amorphous Al2O3 with 7.2 F per nm², etch step HF(g) → F (on 1 Al) + H (on 1 O) (HF splitting its H-F bond, starting over Al and O), 1.11 nm² cell; r²SCAN+rVV10 (remark: one patch of a glass that a learned potential made; the product has a lower form; the surface is metastable, as it has a lower form); calculated E<sub>gap</sub> (thin slab, incl. surface states, products adsorbed) 4.62 eV
Si<sub>3</sub>N<sub>4</sub> (amorphous, surface NH<sub>2</sub>: 4.3 nm⁻², surface NH: 4.3 nm⁻²), etch step (*N)3Si(NH2) + HF(g) + NH3(g) → (*N)3SiF + NH3(g) + NH3(g) (HF replacing NH2, with NH3 as the proton's relay), at the silicon atom originally bound to nitrogen at 1.72, 1.75, 1.77 and 1.77 Å, with the 1.72 Å bond being cleaved, 1.16 nm² slab model; HSE06-D3(BJ)//r²SCAN+rVV10 (remark: its edge-sharing tetrahedra may be unusually reactive; one patch of a glass that a learned potential made; one site of one small amorphous model; the surface is metastable, as it has a lower form); calculated thin-slab E<sub>gap</sub> incl. surface states after reaction and desorption of any volatile product 4.51 eV; position of the slab's highest occupied electronic level after the step and loss of any gaseous product (vacuum level set to zero) -5.37 eV; vacuum-aligned lowest unoccupied level of the product slab, free of gaseous products -0.86 eV
Si(111), with one H on each top Si atom, etch step (*Si)SiI3 + H2O(g) → *SiH + SiI3(OH)(g) (H2O breaking the last Si-Si back bond), 1.15 nm² cell; HSE06-D3(BJ)//r²SCAN+rVV10 (remark: its k-points omit Γ, so the gap may be too wide); calculated E<sub>g</sub> of the thin slab before reaction, surface states included 1.85 eV; E<sub>HOMO</sub> (slab, before reaction, vs. vacuum) -5.55 eV; E<sub>LUMO</sub> (slab, before reaction, vs. vacuum) -3.69 eV; calculated E<sub>g</sub> of the thin slab at the TS, surface states included 1.77 eV; calculated thin-slab E<sub>gap</sub> incl. surface states after reaction and desorption of any volatile product 1.85 eV; position of the slab's highest occupied electronic level after the step and loss of any gaseous product (vacuum level set to zero) -5.27 eV
amorphous SiO<sub>2</sub> with a surface F coverage of 4.1 nm⁻², etch step (*O)2SiF2 + HF(g) → (*O)SiF3 + *OH (HF breaking the Si-O back bond), Si site, starting coordination 2 F (1.56, 1.58 Å) + 2 O (1.60, 1.61 Å), rupture of the 1.61 Å bond, lateral cell area 1.45 nm²; HSE06-D3(BJ)//r²SCAN+rVV10 (remark: one edge is a state of the slab's back; one patch of a glass that a learned potential made; one site of one small amorphous model; the surface is metastable, as it has a lower form); calculated E<sub>g</sub> of the thin slab before reaction, surface states included 7.63 eV; E<sub>HOMO</sub> (slab, before reaction, vs. vacuum) -9.82 eV; E<sub>LUMO</sub> (slab, before reaction, vs. vacuum) -2.19 eV; calculated E<sub>g</sub> of the thin slab at the TS, surface states included 7.60 eV; calculated E<sub>gap</sub> (thin slab, incl. surface states, products adsorbed) 7.63 eV
(2×1)-reconstructed Ge(100) surface with each dimer atom capped by a single H, etch step (*Ge)2(*GeH)GeH + HF(g) + H2O(g) → (*Ge)2GeHF + *GeH2 + H2O(g) (HF breaking the Ge-Ge dimer bond, with H2O as the proton's relay), simulation box with 1.28 nm² in-plane area; HSE06-D3(BJ)//r²SCAN+rVV10 (remark: its k-points omit Γ, so the gap may be too wide); calculated E<sub>g</sub> of the thin slab before reaction, surface states included 1.74 eV; E<sub>HOMO</sub> (slab, before reaction, vs. vacuum) -5.11 eV; E<sub>LUMO</sub> (slab, before reaction, vs. vacuum) -3.37 eV; calculated E<sub>g</sub> of the thin slab at the TS, surface states included 1.77 eV; calculated thin-slab E<sub>gap</sub> incl. surface states after reaction and desorption of any volatile product 1.85 eV; position of the slab's highest occupied electronic level after the step and loss of any gaseous product (vacuum level set to zero) -5.35 eV
H-terminated Si(001)-(2×1), reaction GeH3SiH3(g) + H* → GeH3* + SiH4(g) (exchange with a surface group; the molecule's Ge atom gives one of its own H atoms to the leaving group, and takes the surface's) at a surface Ge atom next to Ge, simulation box cross-sectional area: 2.36 nm2; HSE06-D3(BJ)//r²SCAN+rVV10 (remark: its k-points omit Γ, so the gap may be too wide); calculated thin-slab E<sub>g</sub> including surface states prior to reaction 2.42 eV; pre-reaction HOMO level of the slab relative to E<sub>vac</sub> -5.62 eV; pre-reaction slab LUMO (vs. vacuum) -3.20 eV; calculated energy gap of the reacted thin slab including surface states once any gaseous product has left 2.42 eV; ε<sub>HOMO</sub> of the product slab relative to the vacuum level after removal of any volatile product -5.61 eV; lowest unoccupied energy level of the product slab with respect to vacuum, without any gaseous by-product -3.19 eV
fluorinated β-Ga2O3(010), with 2.9 terminal F and 8.7 bridging F per nm², etch step *GaF3 + HCl(g) → *GaF3-Cl + H (on 1 O) (HCl splitting its H-Cl bond), simulation box with 1.37 nm² in-plane area; HSE06-D3(BJ)//r²SCAN+rVV10 (remark: the surface is metastable, as it has a lower form); calculated E<sub>g</sub> of the thin slab before reaction, surface states included 4.51 eV; E<sub>HOMO</sub> (slab, before reaction, vs. vacuum) -9.85 eV; E<sub>LUMO</sub> (slab, before reaction, vs. vacuum) -5.34 eV; calculated E<sub>g</sub> of the thin slab at the TS, surface states included 3.28 eV
AlN(10-10) with NH<sub>2</sub> and H coadsorbed on all surface Al and N sites, respectively (one per site), reaction N-AlMe(OiPr)* + N → N-AlMe(OCMe2)* + NH (hydrogen abstraction by a radical; following N-H* + AlMe2(OiPr) → N-AlMe(OiPr)* + CH4; the grafted Al is bonded to one N and one NH2 of the surface), simulation box cross-sectional area: 0.93 nm2; r²SCAN+rVV10; calculated thin-slab E<sub>g</sub> including surface states prior to reaction 4.17 eV; calculated thin-slab E<sub>g</sub> at the TS including surface states 1.57 eV; calculated energy gap of the reacted thin slab including surface states once any gaseous product has left 2.19 eV